DFT results

- adsorbed Ag cluster of size n = 4 on Ta(110), unreacted adsorbed state: RPBE (remark: the same calculation in r2SCAN+rVV10 missed its lab check) energy of the heaped or upright form less the flat-lying form 1.12 eV
- a-SiO2 surface, OH coverage 4.1 nm⁻², reaction O-H* + SiMe3(NMe2) → O-SiMe3* + HNMe2 (first ligand exchange), periodic surface cell, 1.45 nm²: RPBE//r2SCAN+rVV10 (remark: r2SCAN+rVV10 missed its lab check on barriers; a barrierless path may exist; a higher saddle may lie on the way; one patch of a glass that a learned potential made; the saddle covers only a later part of the step) forward barrier from the beginning of the reaction path 0.79 eV, transition-state energy relative to the separated reactants 0.69 eV, Ea,rev (from adsorbed products) 1.23 eV, effective energy barrier including the desorption step (largest climb from any state to any later state) 0.89 eV
- amorphous Si3N4 with surface densities of 4.3 NH2 and 4.3 NH per nm², reaction NMe3 → C3H9N* (in which the surface's N-Si bond parts; NMe3 = trimethylamine), simulation cell cross-section 1.16 nm²: rev-vdW-DF2//r2SCAN+rVV10 (remark: r2SCAN+rVV10 missed its lab check on barriers; its edge-sharing tetrahedra may be unusually reactive; one patch of a glass that a learned potential made; the slab has a lower form) activation barrier from the adsorbed state 1.25 eV, transition-state energy relative to the separated reactants 0.73 eV
- zinc telluride [F-43m, #216], substitutional Br on the Te site at the (111) intrinsic stacking fault, defect charge of +1: r2SCAN (remark: not checked against measurements) dopant segregation energy at the site closest to the fault plane, taken from the side of the polar fault with the lower dopant energy, negative values meaning segregation is favored -0.009 eV
- aqueous cleavage of the Ge-O bond of GeH2(GeH3)-OH (a cluster model of germanium) by HF2⁻, 1 M etchant, 3 more waters treated explicitly, associative channel, distinct from the lowest-lying path found: LC-ωPBE-D3(BJ)/SMD//B3LYP-D4 (remark: this method missed its lab check; rough, as a constrained structure stands in for a saddle) largest free energy barrier at 25 °C measured from the reactants or any preceding minimum 60.5 kJ/mol
- CH3Cl(ads) → CH3(ads) + Cl(ads) on the W(110) surface: rev-vdW-DF2 (remark: a structure isn't fully relaxed) transition-state C–Cl bond length for the bond being broken 2.43 Å, ν_imag of the transition state (magnitude, slab frozen) 166 cm-1, net adsorbate charge at the transition state from Bader analysis -0.48 e, ΔE_ZPE‡ for the forward reaction -0.11 eV
- CrB-type VB [Cmcm], r2SCAN structure, axes c < a < b: PBEsol areal ballistic conductance for transport normal to the (111) plane 0.561 ×10¹⁵ S/m²
- amorphous 2:1:2 indium-gallium-zinc oxide, O atom (bonded to 2 In and 2 Zn; 2.70 Å from the defect) at interstitial H (charge -1; as H on metal; nearest metals Zn at 1.8 Å, In at 1.9 Å, Zn at 2.4 Å, In at 3.3 Å and Zn at 3.4 Å): HSE06 on r2SCAN geometries (remark: such values missed their lab check; a learned potential made the glass; usually not the lowest form at this charge) oxygen-17 quadrupolar coupling C_Q -2.95 MHz
- gaseous InClI2, name: chlorodiiodoindium: ωB97X-D3(BJ) ZPE 0.066 eV
- am-InGaZnO4, O atom (bonded to 3 In and 1 Ga; 2.70 Å from the defect) at interstitial H (charge -1; as a hydroxyl; nearest metals Ga at 2.3 Å, Ga at 2.4 Å, Ga at 2.7 Å, Zn at 2.7 Å and Zn at 2.7 Å): r2SCAN (remark: not checked against measurements; a learned potential made the glass; the structure isn't a minimum in HSE06; it may ionize in a larger cell; metals trap two of the electrons, and in HSE06 such forms are almost never as stable as charge +1; includes a lasting rearrangement of the glass; without the cell's charged background, about 0.2 eV higher per unit of positive charge; with the core hole its sign may differ) initial-state O 1s binding energy relative to the average for oxygen in the defect-free film 0.53 eV, initial-state O 1s core-level binding energy shift relative to the same atom in the defect-free structure 0.16 eV
- gas-phase reaction AlMe2(OAc) → AlMe2 + OAc: a collision-limit estimate on PBE0-D3(BJ) (remark: not checked against measurements) log10 of an upper bound on the high-pressure rate constant in s⁻¹ at 200 °C -41.6, log10 of an upper bound on the high-pressure rate constant in s⁻¹ at 300 °C -31.0, log10 of an upper bound on the high-pressure rate constant in s⁻¹ at 400 °C -23.4
- Ru(0001), with a quarter layer of O in hcp hollows (2×2), surface Ru atom (bonded to H and 9 Ru; 1.2 Å below the adsorbate-free surface's top heavy atom) beside reacted Sn(NMe2)4 (split into C6H18N3Sn (on Ru) and C2H6N (on Ru)), coverage 0.99 per nm²: r2SCAN on r2SCAN+rVV10 geometries (remark: other products may be lower) Bader atomic charge q(Ru) in the electronic ground state 0.01 e, Bader charge on core-ionised Ru, counting the hole's positive charge -0.27 e
- polar Pca2₁ phase of ZrO2 with 3.12 cat.% Ca and compensating vacancies on 1.56% of O sites, biaxially strained (-2%) (111) film, one Zr31CaO63 special quasi-random supercell, monodomain state, direction 1 the long axis and direction 3 the polar axis, with P measured from fluorite: PBEsol (remark: not checked against measurements) C44 79 GPa, C55 81 GPa, C66 114 GPa
- gas-phase reaction BMe2(NHiPr) → BHMe2 + HN=CMe2: transition-state theory on CCSD(T)//PBE0-D3(BJ) (remark: not checked against measurements) log10(k∞/s⁻¹) at 200 °C -11.6, log10(k∞/s⁻¹) at 300 °C -7.3, log10(k∞/s⁻¹) at 400 °C -4.2
- aluminium [Fm-3m, #225], isolated 1.15 nm thick (111) slab, 5-atomic-layer slab, ordered Cl adsorption on the top side at a coverage of 7.3 × 10¹⁴ atoms/cm², conduction along [1-21] at 300 K: r2SCAN (remark: not checked against measurements; the adsorbed atoms are so close that they probably repel and overlap) ballistic-limit G/W (chemical potential shift Δμ = -0.2 eV) 13.2 G₀/nm, ballistic-limit G/W (chemical potential shift Δμ = -0.1 eV) 12.6 G₀/nm, ballistic-limit G/W (chemical potential shift Δμ = +0.1 eV) 14.1 G₀/nm, ballistic-limit G/W (chemical potential shift Δμ = +0.2 eV) 14.2 G₀/nm
- decomposition of adsorbed Co(CO)(NO) to adsorbed Co(NO) and CO over Co/Si-terminated CoSi(100) with 15.4 preadsorbed silicon atoms per square nanometer, cell cross-section 1.17 nm^2: optB88-vdW//rev-vdW-DF2 (remark: this method puts whole depositions too far uphill; the surface itself rearranges; the layer rearranges into a higher form than its reference, and a lower one may exist) reaction energy with each species adsorbed separately 0.15 eV